DFT results

## one H2 molecule on free-standing monolayer h-BN with a single B vacancy, physisorbed
r²SCAN+rVV10 results
remark: the molecule can also react with the sheet
H-H bond length in the molecule: 0.745 Å
maximal single-atom displacement in the host sheet: 0.16 angstrom
total magnetic moment: 1 Bohr magnetons
size of the largest atomic moment that opposes the main one (in its PAW sphere): 0.54 μB
size of the largest atomic moment (in its PAW sphere): 0.61 μB